Ca3RuO6 (C2/m) / r2SCAN / avg. 1NN shell distance (Ca site): 2.342 Å